First-principles data

1. HfMo3C3 (#221), (100) face: RPBE adsorption energy of N by RPBE -1.31 eV
2. K2TeO3 (#147): derived from HSE06, and from the study of self-trapping (r²SCAN+rVV10, with the carrier's self-interaction removed), with any spin-orbit correction calculated band gap, with any spin-orbit shift, less the depth of the self-trapped hole's level 3.03 eV
3. AlTaMoO6 (P21/c): DFT-HSE06 calculated least direct gap 1.84 eV
4. ordered Ti13Ta1.5Nb1.5N16 (#155): DFT-r2SCAN formation energy -1.79 eV/atom